Computed values

With HSE06, we obtain for O-vacancy defect near the interface between GeO$_{2}$ and Ge(001) (2.1 Å into the amorphous GeO2 from interface 1, total charge 0, reaction: Ge-Ge + H2O → Ge-OH + H-Ge) (remark: one path at one site in one model; not checked against measurements) a forward activation energy of 1.71 eV, a reverse barrier of 0.86 eV and an energy difference between final and initial states, E$_{f}$ − E$_{i}$ of 0.86 eV. With HISS, we obtain for a regular N atom near the interface of nitrided SiO2 on the polar faces of 4H-SiC (1.0 Å into the 4H-SiC from interface 2, the C face, (000-1), of 4H-SiC against nitrided SiO2, total charge +1, reaction: H in a bond of the channel → H on the interface's N) (remark: one path at one site in one model; the reactants have a lower arrangement; not checked against measurements) a forward activation energy of 0.51 eV and an energy difference between final and initial states, E$_{f}$ − E$_{i}$ of -0.45 eV. Calculations on a regular Si-O bond near the interface of nitrided SiO2 on Si(001) (0.9 Å into the amorphous SiO2 from interface 1, total charge 0, reaction: among the atoms of Si-O + HF, a step that breaks F-H and forms Si-F and O-H) with RPBE (remark: one path at one site in one model; a more direct path may be much lower; not checked against measurements) yield a forward activation energy of 1.81 eV and a reverse barrier of 0.55 eV. Calculations on a N3≡Ga• dangling bond near the SiO$_{2}$/GaN polar-face interfaces (0.7 Å into the GaN from interface 1, the Ga face, (0001), of GaN against SiO2, total charge 0, reaction: among the atoms of Ga-F + H2O, a step that breaks Ga-O, Ga-F and O-H and forms Ga-O, Ga-O and F-H) with HISS (remark: one path at one site in one model; a more direct path may be much lower; an end point may not be fully relaxed; may include a change elsewhere in the stack; not checked against measurements) yield a forward activation energy of 1.61 eV and a reverse barrier of 0.04 eV. With HSE06, we obtain for an As_2O≡Ga• centre near the interface of Al$_{2}$O$_{3}$ on cation-terminated In$_{0.5}$Ga$_{0.5}$As(001) (0.5 Å into the In0.5Ga0.5As from interface 1, the upper cation-terminated (001) face of In0.5Ga0.5As against Al2O3, total charge 0, reaction: among the atoms of Ga-H + HCl, a step that breaks Cl-H and forms In-Cl, Al-O and H-H) (remark: one path at one site in one model; a more direct path may be much lower; the H2 is bound to the site; an end point may not be fully relaxed; not checked against measurements) a forward activation energy of 0.05 eV.